Relaxed structures from a DFT study of the etch step (*N)2(*NH)SiF + HF(g) + NH3(g) → (*N)(*NH)SiF2 + *NH + NH3(g) (HF breaking the Si-N back bond (to *N), with NH3 as the proton's relay) on amorphous Si3N4 with 4.3 F and 4.3 NH per nm²

They can include metastable forms, forms that only their symmetry keeps from distorting, and reference structures, such as a clean host or a free molecule. Many lattices were held, and may come from another functional. Learned potentials proposed many of the starting structures, and made any amorphous part.

A slab (6 F, 22 H, 42 N and 31 Si atoms), relaxed in r2SCAN+rVV10 with the first 39 atoms held:
101
Lattice="10.7284 0 0 0.5929 10.8538 0 0 0 25" pbc="T T F"
H 2.188 4.547 6
H 5.754 2.33 6.18
H 10.494 4.261 6.169
H 3.997 7.335 6.398
H 6.981 8.052 6.418
H 3.483 2.948 6.589
H 6.258 10.457 6.727
H 5.228 4.859 6.786
Si 1.007 4.577 6.898
H 1.956 8.568 7.009
H 10.335 1.802 7.179
N 3.734 6.919 7.282
Si 5.192 1.868 7.478
N 3.711 2.662 7.536
N 8.811 6.255 7.483
H 2.967 10.382 7.474
N 5.474 0.144 7.553
H 8.732 0.884 7.606
H 11.187 8.916 7.608
N 0.959 6.191 7.706
Si 7.428 7.49 7.714
N 8.138 0.096 7.828
Si 4.791 5.75 7.882
Si 2.231 7.385 7.867
N 10.335 8.554 8.019
N 1.193 3.546 8.275
Si 10.277 6.88 8.401
N 3.258 10.443 8.433
Si 10.619 2.415 8.501
N 6.178 6.616 8.522
Si 6.697 0.455 8.707
N 6.376 2.136 8.839
Si 2.889 3.427 8.774
Si 9.291 9.658 8.783
Si 8.696 4.95 8.914
N 7.897 8.588 8.904
N 9.094 3.269 8.985
N 3.942 4.813 9.137
N 2.371 7.853 9.543
Si 2.266 0.797 9.617
N 0.542 1.139 9.562
Si 3.485 9.261 9.636
Si 7.494 3.034 9.816
N 9.797 5.959 9.791
N 7.269 4.74 9.883
N 3.084 2.268 10.001
N 4.98 8.634 10.023
Si 6.638 8.917 10.037
Si 6.419 6.2 10.211
N 7.103 10.532 10.342
N 9.641 10.516 10.315
Si 3.924 5.101 10.825
N 3.424 10.565 10.811
Si 10.522 0.257 10.892
Si 1.957 7.076 11.111
N 7.057 7.578 11.067
N 5.009 6.293 11.242
N 2.298 5.343 11.282
N 7.788 2.454 11.424
Si 10.02 5.756 11.459
Si 8.424 10.331 11.522
Si 3.661 2.456 11.625
N 4.646 3.804 11.632
Si 4.696 7.947 11.642
N 0.959 9.686 11.625
N 11.099 7.059 11.747
N 10.5 4.113 11.832
N 3.029 8 12.147
N 4.746 1.273 12.229
Si 9.421 2.751 12.236
N 10.48 1.365 12.254
Si 1.432 4.247 12.343
Si 4.385 10.701 12.261
Si 10.633 8.572 12.443
N 8.951 8.855 12.37
Si 6.472 1.738 12.486
H 5.009 4.095 12.534
N 8.709 6.02 12.531
Si 7.917 7.507 12.506
N 2.215 2.712 12.569
N 5.275 9.274 12.608
N 7.392 0.389 12.898
Si 2.131 9.361 12.861
Si 1.267 1.399 13.19
H 8.639 5.405 13.332
N 2.93 10.848 13.316
H 5.638 9.222 13.559
F 6.291 2.778 13.693
F 8.978 3.054 13.738
H 7.789 10.706 13.74
F 1.414 4.93 13.79
F 7.018 7.536 13.823
N 0.861 8.788 13.882
H 0.964 8.086 14.602
F 0.831 1.774 14.671
H 4.441 2.103 15.14
F 6.307 10.288 15.073
H 5.09 0.217 15.369
H 3.255 1.002 15.415
N 4.197 1.279 15.681
H 4.19 1.539 16.661

A slab (6 F, 22 H, 42 N and 31 Si atoms), relaxed in r2SCAN+rVV10 with the first 39 atoms held:
101
Lattice="10.7284 0 0 0.5929 10.8538 0 0 0 25" pbc="T T F"
H 2.188 4.547 6
H 5.754 2.33 6.18
H 10.494 4.261 6.169
H 3.997 7.335 6.398
H 6.981 8.052 6.418
H 3.483 2.948 6.589
H 6.258 10.457 6.727
H 5.228 4.859 6.786
Si 1.007 4.577 6.898
H 1.956 8.568 7.009
H 10.335 1.802 7.179
N 3.734 6.919 7.282
Si 5.192 1.868 7.478
N 3.711 2.662 7.536
N 8.811 6.255 7.483
H 2.967 10.382 7.474
N 5.474 0.144 7.553
H 8.732 0.884 7.606
H 11.187 8.916 7.608
N 0.959 6.191 7.706
Si 7.428 7.49 7.714
N 8.138 0.096 7.828
Si 4.791 5.75 7.882
Si 2.231 7.385 7.867
N 10.335 8.554 8.019
N 1.193 3.546 8.275
Si 10.277 6.88 8.401
N 3.258 10.443 8.433
Si 10.619 2.415 8.501
N 6.178 6.616 8.522
Si 6.697 0.455 8.707
N 6.376 2.136 8.839
Si 2.889 3.427 8.774
Si 9.291 9.658 8.783
Si 8.696 4.95 8.914
N 7.897 8.588 8.904
N 9.094 3.269 8.985
N 3.942 4.813 9.137
N 2.371 7.853 9.543
Si 2.232 0.785 9.613
N 0.524 1.134 9.57
Si 3.474 9.257 9.633
N 9.793 5.959 9.792
Si 7.561 2.978 9.859
N 7.272 4.719 9.914
N 3.056 2.249 10.011
N 4.969 8.646 10.042
Si 6.639 8.923 10.039
Si 6.431 6.184 10.206
N 7.058 10.549 10.346
N 9.623 10.515 10.315
Si 3.921 5.079 10.841
N 3.362 10.547 10.818
Si 10.5 0.252 10.899
Si 1.939 7.062 11.096
N 7.025 7.584 11.076
N 5.013 6.269 11.231
N 8.046 2.34 11.32
N 2.291 5.326 11.278
Si 10.011 5.746 11.458
Si 8.364 10.487 11.504
Si 3.634 2.415 11.623
Si 4.682 7.916 11.63
N 0.929 9.66 11.614
N 11.083 7.054 11.727
N 4.532 3.8 11.754
H 5.528 3.782 11.928
N 10.521 4.127 11.868
Si 9.421 2.724 12.201
N 3.004 7.966 12.157
N 10.499 1.329 12.29
Si 1.425 4.25 12.344
N 8.909 8.924 12.346
Si 4.229 10.619 12.3
N 4.559 1.193 12.368
Si 10.569 8.568 12.394
N 8.72 6.071 12.547
Si 7.913 7.554 12.495
N 2.203 2.69 12.622
N 5.209 9.244 12.647
Si 2.05 9.294 12.877
N 7.264 0.316 13.011
Si 1.224 1.346 13.22
H 8.58 5.412 13.302
Si 5.945 1.286 13.357
N 2.834 10.767 13.369
H 5.451 9.088 13.618
F 6.212 2.818 13.718
F 9.024 3.039 13.732
F 1.535 4.896 13.827
F 7.027 7.579 13.838
H 8.165 10.597 13.789
N 0.764 8.737 13.875
H 3.052 3.003 14.06
H 0.843 7.993 14.555
F 0.887 1.803 14.717
H 4.388 3.813 14.732
F 5.431 0.781 14.814
N 3.624 3.177 14.964
H 4.021 2.293 15.29
H 3 3.582 15.657

A slab (6 F, 22 H, 42 N and 31 Si atoms), relaxed in r2SCAN+rVV10 with the first 39 atoms held:
101
Lattice="10.7284 0 0 0.5929 10.8538 0 0 0 25" pbc="T T F"
H 2.188 4.547 6
H 5.754 2.33 6.18
H 10.494 4.261 6.169
H 3.997 7.335 6.398
H 6.981 8.052 6.418
H 3.483 2.948 6.589
H 6.258 10.457 6.727
H 5.228 4.859 6.786
Si 1.007 4.577 6.898
H 1.956 8.568 7.009
H 10.335 1.802 7.179
N 3.734 6.919 7.282
Si 5.192 1.868 7.478
N 3.711 2.662 7.536
N 8.811 6.255 7.483
H 2.967 10.382 7.474
N 5.474 0.144 7.553
H 8.732 0.884 7.606
H 11.187 8.916 7.608
N 0.959 6.191 7.706
Si 7.428 7.49 7.714
N 8.138 0.096 7.828
Si 4.791 5.75 7.882
Si 2.231 7.385 7.867
N 10.335 8.554 8.019
N 1.193 3.546 8.275
Si 10.277 6.88 8.401
N 3.258 10.443 8.433
Si 10.619 2.415 8.501
N 6.178 6.616 8.522
Si 6.697 0.455 8.707
N 6.376 2.136 8.839
Si 2.889 3.427 8.774
Si 9.291 9.658 8.783
Si 8.696 4.95 8.914
N 7.897 8.588 8.904
N 9.094 3.269 8.985
N 3.942 4.813 9.137
N 2.371 7.853 9.543
Si 2.232 0.785 9.614
N 0.52 1.134 9.559
Si 3.478 9.254 9.626
N 9.781 5.96 9.789
Si 7.573 2.986 9.856
N 7.266 4.725 9.912
N 3.06 2.241 10.015
N 4.971 8.625 10.042
Si 6.64 8.916 10.047
Si 6.425 6.191 10.197
N 7.044 10.549 10.344
N 9.597 10.578 10.316
Si 3.924 5.061 10.843
N 3.347 10.529 10.806
Si 10.496 0.273 10.902
Si 1.949 7.058 11.097
N 7.07 7.558 11.062
N 5.017 6.26 11.24
H 5.488 3.48 11.302
N 2.316 5.327 11.315
N 8.026 2.483 11.386
Si 10.038 5.758 11.441
Si 8.338 10.519 11.513
Si 4.645 7.907 11.632
N 0.918 9.67 11.593
Si 3.587 2.401 11.678
N 4.587 3.745 11.698
N 11.087 7.072 11.692
N 10.535 4.155 11.869
Si 9.469 2.754 12.211
N 2.984 7.97 12.16
N 10.504 1.347 12.284
N 8.913 8.981 12.332
Si 4.185 10.59 12.295
N 4.518 1.15 12.383
Si 1.44 4.261 12.4
Si 10.564 8.585 12.364
Si 7.931 7.621 12.488
N 2.177 2.707 12.624
N 8.776 6.138 12.594
N 5.199 9.217 12.631
H 7.104 3.583 12.746
Si 2.019 9.302 12.879
N 7.22 0.356 13.009
H 7.37 5.188 13.013
H 5.77 4.528 13.109
Si 1.235 1.374 13.259
N 6.767 4.397 13.316
N 2.804 10.758 13.361
Si 5.754 0.993 13.539
H 9.133 5.883 13.515
H 5.372 9.064 13.619
F 9.072 3.052 13.755
F 1.442 4.982 13.829
F 7.053 7.599 13.833
H 8.313 10.765 13.775
N 0.732 8.723 13.854
H 6.917 4.176 14.293
F 5.901 2.345 14.363
H 0.822 7.987 14.542
F 5.238 0.034 14.711
F 0.796 1.761 14.729

A slab (6 F, 22 H, 42 N and 31 Si atoms), relaxed in r2SCAN+rVV10 with the first 39 atoms held:
101
Lattice="10.7284 0 0 0.5929 10.8538 0 0 0 25" pbc="T T F"
H 2.188 4.547 6
H 5.754 2.33 6.18
H 10.494 4.261 6.169
H 3.997 7.335 6.398
H 6.981 8.052 6.418
H 3.483 2.948 6.589
H 6.258 10.457 6.727
H 5.228 4.859 6.786
Si 1.007 4.577 6.898
H 1.956 8.568 7.009
H 10.335 1.802 7.179
N 3.734 6.919 7.282
Si 5.192 1.868 7.478
N 3.711 2.662 7.536
N 8.811 6.255 7.483
H 2.967 10.382 7.474
N 5.474 0.144 7.553
H 8.732 0.884 7.606
H 11.187 8.916 7.608
N 0.959 6.191 7.706
Si 7.428 7.49 7.714
N 8.138 0.096 7.828
Si 4.791 5.75 7.882
Si 2.231 7.385 7.867
N 10.335 8.554 8.019
N 1.193 3.546 8.275
Si 10.277 6.88 8.401
N 3.258 10.443 8.433
Si 10.619 2.415 8.501
N 6.178 6.616 8.522
Si 6.697 0.455 8.707
N 6.376 2.136 8.839
Si 2.889 3.427 8.774
Si 9.291 9.658 8.783
Si 8.696 4.95 8.914
N 7.897 8.588 8.904
N 9.094 3.269 8.985
N 3.942 4.813 9.137
N 2.371 7.853 9.543
Si 2.242 0.792 9.62
N 0.522 1.135 9.567
Si 3.464 9.257 9.633
Si 7.527 3.036 9.788
N 9.798 5.946 9.788
N 7.252 4.734 9.858
N 3.078 2.25 10.015
N 4.957 8.641 10.047
Si 6.622 8.908 10.03
Si 6.411 6.188 10.206
N 7.048 10.534 10.339
N 9.6 10.558 10.326
Si 3.947 5.048 10.84
N 3.338 10.535 10.818
Si 10.502 0.258 10.91
Si 1.95 7.057 11.1
N 7.042 7.57 11.056
N 5.004 6.273 11.232
N 8.084 2.57 11.348
N 2.327 5.34 11.296
Si 10.033 5.749 11.455
Si 8.343 10.397 11.507
Si 4.656 7.913 11.639
N 0.901 9.664 11.627
Si 3.648 2.427 11.658
N 4.658 3.749 11.656
N 11.086 7.061 11.709
N 10.588 4.153 11.867
H 7.353 2.655 12.049
Si 9.565 2.794 12.229
N 2.986 7.975 12.169
N 10.524 1.356 12.28
N 8.894 8.893 12.348
Si 4.197 10.601 12.306
N 4.537 1.151 12.369
Si 1.498 4.265 12.392
Si 10.561 8.554 12.4
N 8.72 6.04 12.526
Si 7.898 7.516 12.49
N 2.215 2.701 12.616
H 4.867 4.102 12.608
N 5.206 9.23 12.649
N 7.276 0.388 12.924
Si 2.022 9.301 12.897
Si 1.269 1.383 13.254
H 8.635 5.421 13.324
Si 5.853 1.155 13.433
N 2.814 10.76 13.373
H 5.404 9.077 13.633
H 7.832 0.086 13.72
F 9.018 3.062 13.711
F 6.168 2.656 13.848
F 1.493 4.976 13.829
F 7.007 7.519 13.824
N 0.739 8.721 13.88
H 3.797 5.931 14.154
N 4.507 5.215 14.286
H 5.355 5.684 14.588
H 0.815 7.999 14.583
F 0.803 1.787 14.713
F 5.424 0.445 14.79
H 4.19 4.642 15.062

A slab (6 F, 22 H, 42 N and 31 Si atoms), relaxed in r2SCAN+rVV10 with the first 39 atoms held:
101
Lattice="10.7284 0 0 0.5929 10.8538 0 0 0 25" pbc="T T F"
H 2.188 4.547 6
H 5.754 2.33 6.18
H 10.494 4.261 6.169
H 3.997 7.335 6.398
H 6.981 8.052 6.418
H 3.483 2.948 6.589
H 6.258 10.457 6.727
H 5.228 4.859 6.786
Si 1.007 4.577 6.898
H 1.956 8.568 7.009
H 10.335 1.802 7.179
N 3.734 6.919 7.282
Si 5.192 1.868 7.478
N 3.711 2.662 7.536
N 8.811 6.255 7.483
H 2.967 10.382 7.474
N 5.474 0.144 7.553
H 8.732 0.884 7.606
H 11.187 8.916 7.608
N 0.959 6.191 7.706
Si 7.428 7.49 7.714
N 8.138 0.096 7.828
Si 4.791 5.75 7.882
Si 2.231 7.385 7.867
N 10.335 8.554 8.019
N 1.193 3.546 8.275
Si 10.277 6.88 8.401
N 3.258 10.443 8.433
Si 10.619 2.415 8.501
N 6.178 6.616 8.522
Si 6.697 0.455 8.707
N 6.376 2.136 8.839
Si 2.889 3.427 8.774
Si 9.291 9.658 8.783
Si 8.696 4.95 8.914
N 7.897 8.588 8.904
N 9.094 3.269 8.985
N 3.942 4.813 9.137
N 2.371 7.853 9.543
Si 2.266 0.797 9.617
N 0.542 1.139 9.562
Si 3.485 9.261 9.636
Si 7.494 3.034 9.816
N 9.796 5.96 9.791
N 7.268 4.74 9.882
N 3.083 2.268 10.003
N 4.979 8.635 10.023
Si 6.638 8.917 10.036
Si 6.419 6.2 10.211
N 7.103 10.532 10.342
N 9.641 10.516 10.315
Si 3.925 5.101 10.825
N 3.422 10.565 10.811
Si 10.523 0.256 10.891
Si 1.957 7.077 11.111
N 7.056 7.579 11.067
N 5.009 6.293 11.242
N 2.298 5.344 11.281
N 7.788 2.455 11.424
Si 10.02 5.757 11.458
Si 8.424 10.331 11.522
Si 3.66 2.457 11.627
N 4.646 3.804 11.633
Si 4.697 7.947 11.643
N 0.96 9.684 11.622
N 11.098 7.06 11.745
N 10.5 4.112 11.826
N 3.03 8.002 12.145
N 4.745 1.273 12.231
Si 9.422 2.751 12.233
N 10.479 1.365 12.252
Si 1.431 4.248 12.341
Si 4.384 10.701 12.259
Si 10.632 8.573 12.443
N 8.95 8.854 12.37
Si 6.473 1.739 12.486
H 5.01 4.095 12.534
N 8.708 6.019 12.529
Si 7.916 7.506 12.506
N 2.213 2.713 12.571
N 5.275 9.275 12.609
N 7.39 0.388 12.897
Si 2.131 9.362 12.86
Si 1.265 1.401 13.19
H 8.64 5.406 13.332
N 2.93 10.849 13.316
H 5.65 9.224 13.557
F 6.291 2.774 13.697
F 8.983 3.058 13.735
H 7.79 10.706 13.742
F 1.406 4.935 13.786
F 7.015 7.531 13.821
N 0.861 8.792 13.881
H 0.957 8.104 14.615
F 0.826 1.774 14.671
F 6.372 10.213 15.085
H 4.451 2.005 15.179
H 3.282 0.864 15.337
H 5.132 0.122 15.38
N 4.198 1.156 15.676
H 4.122 1.381 16.661

A slab (6 F, 22 H, 42 N and 31 Si atoms), relaxed in r2SCAN+rVV10 with the first 39 atoms held:
101
Lattice="10.7284 0 0 0.5929 10.8538 0 0 0 25" pbc="T T F"
H 2.188 4.547 6
H 5.754 2.33 6.18
H 10.494 4.261 6.169
H 3.997 7.335 6.398
H 6.981 8.052 6.418
H 3.483 2.948 6.589
H 6.258 10.457 6.727
H 5.228 4.859 6.786
Si 1.007 4.577 6.898
H 1.956 8.568 7.009
H 10.335 1.802 7.179
N 3.734 6.919 7.282
Si 5.192 1.868 7.478
N 3.711 2.662 7.536
N 8.811 6.255 7.483
H 2.967 10.382 7.474
N 5.474 0.144 7.553
H 8.732 0.884 7.606
H 11.187 8.916 7.608
N 0.959 6.191 7.706
Si 7.428 7.49 7.714
N 8.138 0.096 7.828
Si 4.791 5.75 7.882
Si 2.231 7.385 7.867
N 10.335 8.554 8.019
N 1.193 3.546 8.275
Si 10.277 6.88 8.401
N 3.258 10.443 8.433
Si 10.619 2.415 8.501
N 6.178 6.616 8.522
Si 6.697 0.455 8.707
N 6.376 2.136 8.839
Si 2.889 3.427 8.774
Si 9.291 9.658 8.783
Si 8.696 4.95 8.914
N 7.897 8.588 8.904
N 9.094 3.269 8.985
N 3.942 4.813 9.137
N 2.371 7.853 9.543
Si 2.269 0.801 9.619
N 0.544 1.143 9.565
Si 3.48 9.263 9.638
Si 7.492 3.036 9.816
N 9.796 5.959 9.789
N 7.27 4.742 9.883
N 3.088 2.27 10.005
N 4.98 8.651 10.035
Si 6.638 8.917 10.036
Si 6.413 6.199 10.209
N 7.106 10.531 10.344
N 9.646 10.518 10.31
Si 3.927 5.086 10.832
N 3.418 10.565 10.811
Si 10.525 0.261 10.893
Si 1.96 7.067 11.11
N 7.053 7.579 11.072
N 4.997 6.301 11.208
N 2.295 5.337 11.282
N 7.781 2.458 11.426
Si 10.024 5.754 11.453
Si 8.429 10.326 11.51
Si 3.66 2.468 11.638
Si 4.683 7.938 11.639
N 0.957 9.687 11.622
N 4.648 3.81 11.671
N 11.098 7.058 11.738
N 10.494 4.111 11.829
N 3.022 8.001 12.144
N 4.744 1.265 12.217
Si 9.421 2.749 12.227
N 10.472 1.362 12.261
Si 1.431 4.246 12.35
Si 4.371 10.705 12.263
Si 10.639 8.568 12.434
N 8.958 8.859 12.368
Si 6.455 1.743 12.482
N 8.714 6.028 12.531
Si 7.923 7.514 12.501
N 2.204 2.709 12.569
H 4.868 4.169 12.613
N 5.268 9.268 12.624
N 7.38 0.382 12.879
Si 2.127 9.362 12.859
Si 1.27 1.4 13.21
H 8.627 5.384 13.303
N 2.926 10.842 13.317
H 5.47 9.11 13.605
F 6.324 2.718 13.737
F 8.969 3.07 13.736
F 1.375 4.936 13.789
H 7.976 10.747 13.762
F 7.075 7.575 13.862
N 0.857 8.781 13.879
F 4.87 5.277 14.087
H 0.976 8.065 14.584
F 0.79 1.776 14.672
H 5.683 5.13 14.675
H 7.457 4.172 15.104
N 6.896 4.915 15.513
H 7.456 5.758 15.571
H 6.661 4.634 16.459

A slab (6 F, 22 H, 42 N and 31 Si atoms), relaxed in r2SCAN+rVV10 with the first 39 atoms held:
101
Lattice="10.7284 0 0 0.5929 10.8538 0 0 0 25" pbc="T T F"
H 2.188 4.547 6
H 5.754 2.33 6.18
H 10.494 4.261 6.169
H 3.997 7.335 6.398
H 6.981 8.052 6.418
H 3.483 2.948 6.589
H 6.258 10.457 6.727
H 5.228 4.859 6.786
Si 1.007 4.577 6.898
H 1.956 8.568 7.009
H 10.335 1.802 7.179
N 3.734 6.919 7.282
Si 5.192 1.868 7.478
N 3.711 2.662 7.536
N 8.811 6.255 7.483
H 2.967 10.382 7.474
N 5.474 0.144 7.553
H 8.732 0.884 7.606
H 11.187 8.916 7.608
N 0.959 6.191 7.706
Si 7.428 7.49 7.714
N 8.138 0.096 7.828
Si 4.791 5.75 7.882
Si 2.231 7.385 7.867
N 10.335 8.554 8.019
N 1.193 3.546 8.275
Si 10.277 6.88 8.401
N 3.258 10.443 8.433
Si 10.619 2.415 8.501
N 6.178 6.616 8.522
Si 6.697 0.455 8.707
N 6.376 2.136 8.839
Si 2.889 3.427 8.774
Si 9.291 9.658 8.783
Si 8.696 4.95 8.914
N 7.897 8.588 8.904
N 9.094 3.269 8.985
N 3.942 4.813 9.137
N 2.371 7.853 9.543
Si 2.266 0.797 9.617
N 0.542 1.139 9.562
Si 3.485 9.26 9.636
Si 7.494 3.034 9.816
N 9.796 5.96 9.791
N 7.268 4.74 9.883
N 3.084 2.268 10.001
N 4.98 8.635 10.023
Si 6.638 8.918 10.037
Si 6.419 6.2 10.211
N 7.103 10.532 10.342
N 9.641 10.516 10.315
Si 3.924 5.101 10.825
N 3.424 10.564 10.811
Si 10.523 0.256 10.891
Si 1.957 7.077 11.111
N 7.055 7.579 11.067
N 5.009 6.293 11.242
N 2.297 5.343 11.281
N 7.788 2.454 11.423
Si 10.02 5.757 11.459
Si 8.424 10.331 11.522
Si 3.66 2.456 11.626
N 4.646 3.804 11.633
Si 4.697 7.947 11.643
N 0.96 9.684 11.623
N 11.098 7.06 11.746
N 10.5 4.112 11.829
N 3.03 8.001 12.145
N 4.745 1.273 12.229
Si 9.422 2.751 12.234
N 10.479 1.365 12.252
Si 1.431 4.247 12.341
Si 4.384 10.701 12.26
Si 10.633 8.573 12.444
N 8.95 8.855 12.371
Si 6.472 1.738 12.484
H 5.006 4.093 12.536
N 8.708 6.02 12.53
Si 7.916 7.506 12.507
N 2.213 2.712 12.568
N 5.274 9.275 12.609
N 7.389 0.388 12.897
Si 2.131 9.362 12.86
Si 1.266 1.4 13.189
H 8.638 5.406 13.331
N 2.93 10.849 13.315
H 5.644 9.223 13.559
F 6.291 2.777 13.692
F 8.98 3.056 13.735
H 7.787 10.703 13.739
F 1.41 4.93 13.788
F 7.016 7.532 13.823
N 0.86 8.793 13.882
H 0.958 8.104 14.615
F 0.828 1.775 14.67
H 4.49 2.06 15.15
F 6.342 10.236 15.081
H 3.29 0.956 15.348
H 5.122 0.164 15.37
N 4.219 1.227 15.664
H 4.167 1.469 16.647
